Simulation summary

Task: estimate the PBEsol result for a neutral Pd-on-Li antisite in LiPd2 in Fd-3m (24-atom cell).
Answer: DOS within ~0.4 eV of E_F 0.615 states/eV per atom

Task: estimate the r2SCAN+D3(BJ)-ATM+SOC result for MnP-type TeZr in Pnma, #62.
Answer: calculated band gap 0.0 eV

Task: estimate the LDA result for substitutional silicon on the arsenic site (Si_As) in Li4BaAs2 (lithium barium arsenide) in R-3m, #166 (on 1 of 14 sublattice sites) (remark: doubtful).
Answer: total spin moment per cell 0.479 μ_B and largest local magnetic moment (spin contribution) 0.061 μ_B

Q: What does PBEsol give for LiFeO2 (lithium iron oxide) in Cmcm, #63 (remark: doubtful)?
A: The calculated density is 4.304 g/cm^3, the average nearest-neighbour interatomic distance is 2.060 Å and the mean separation ⟨d⟩ between iron and its 6 closest neighbors is 2.027 Å.
In experiments on LiFeO2 (cubic, Fm-3m), the density is 4.368 g/cm³ (single crystal).

Task: estimate the r2SCAN result for BaPd4BiP2 (barium palladium bismuth phosphide) in P4/mmm, #123.
Answer: unit-cell parameter a 4.177 Å and lattice parameter c 9.824 Å

Task: estimate the r2SCAN result for a (11-20)-oriented slab of Ta3TiC4 (tantalum titanium carbide) (approx. thickness: 8 Å, orientation: {110} (parent cubic basis)).
Answer: calculated band gap 0.0 eV

Task: estimate the HSEsol result for the (11-20) surface of Pb2CdSTe2 in P-3m1 (4.3 Å film).
Answer: ionization potential (IP) 5.4 eV

Task: estimate the r2SCAN result for MoRh6Ge (molybdenum rhodium germanide) in P4/mmm, #123.
Answer: unit-cell parameter a 3.824 Å, lattice parameter c 7.651 Å, calculated density 11.67 g/cm^3, average nearest-neighbour interatomic distance 2.689 Å and mean separation ⟨d⟩ between germanium and its 12 closest neighbors 2.718 Å

Q: What does r2SCAN give for substitutional bismuth on the tin site (Bi_Sn) (next to 2 Ag, 6 Cu and 4 Ni) in Ni-Ag-Cu-Sn compound Ni4AgCu4Sn3 in Cm, #8 (on 1 of 9 sublattice sites)?
A: The DOS within ~0.4 eV of E_F is 0.474 states/eV per atom.

Q: What does LDA give for the (10-11) surface of Y2Ni2Se in R-3m (13.4 Å film) (remark: doubtful: it includes the strain energy of another functional's geometry)?
A: The γ_surf is 1.7 J/m².

Task: estimate the MS1 result for the neutral nitrogen self-interstitial (N_i) in BaCeN2 (barium cerium nitride) in P63/mmc, #194 (32-atom supercell).
Answer: total spin moment per cell 1.001 μ_B and largest local magnetic moment (spin contribution) 0.195 μ_B

Q: What does r2SCAN+rVV10 give for the neutral nitrogen self-interstitial (N_i) in CoC6N6H3 in P-31m, #162 (32-atom supercell, referenced to the pure elements)?
A: The energy of formation is 5.1 eV.

Q: What does MS-B86bl give for the (001) face of Ti2ZnN (titanium zinc nitride) in Cmcm, #63 (slab thickness = 8.3 Å) (remark: doubtful: it includes the strain energy of another functional's geometry)?
A: The γ_surf is 1.7 J/m².

Q: What does MS0 give for HfO4Si in I41/amd, #141?
A: The calculated widest DOS gap near the Fermi level E_F is 5.926 eV and the calculated HOMO-LUMO gap is 5.926 eV.
In experiments on HfO4Si (amorphous), the band gap is 6.0 eV.

Task: estimate the r2SCAN result for the (010) face of TiGa2F8 (titanium gallium fluoride) in C2/m, #12 (slab thickness = 6.9 Å).
Answer: electron affinity χ 4.5 eV

Task: estimate the PET-MAD-S 1.6 (machine-learned potential) result for Pd2AgSb (palladium silver antimonide) in Fm-3m, #225.
Answer: lowest optical phonon frequency at Γ (imaginary shown as negative) 92.51 cm^-1